* In2Ga5AlN8 [P3m1]: GGA-PBE harmonic average of the effective mass of holes over crystal directions 0.562 m_0
* K2TeOF4 [Cmcm], under 3 GPa: GGA-PBEsol (remark: doubtful) harmonic average of the effective mass of holes over crystal directions 6.549 m_0
* HfSSe, two-dimensional structure, biaxial strain ε∥ = +0.75%: rSCAN harmonic average of the effective mass of holes over crystal directions 0.230 m_0, E_strained − E_unstrained 1.182 meV atom⁻¹, mean normal membrane stress (tension positive) 0.708 N/m
* GaAl5P2Sb4 [Cm], +1.5% uniaxial strain along [010]: GGA-PBEsol harmonic average of the effective mass of holes over crystal directions 0.234 m_0, E_strained − E_unstrained 1.579 meV atom⁻¹, uniaxial stress (tension positive) 1.308 GPa
* SnSi3O8 [C2]: GGA-PBEsol (remark: doubtful) harmonic average of the effective mass of holes over crystal directions 3.673 m_0
* LuBaPI2 [P-6m2], under 6 GPa: r²SCAN+rVV10 harmonic average of the effective mass of holes over crystal directions 0.243 m_0
* KLiSnN2 [P-4m2]: GGA-PBE harmonic average of the effective mass of holes over crystal directions 1.940 m_0
* Ba3SrTa2O9 [P63/mmc], -2.4% biaxial strain in the (10-10) plane: r²SCAN (remark: doubtful) harmonic average of the effective mass of holes over crystal directions 2.925 m_0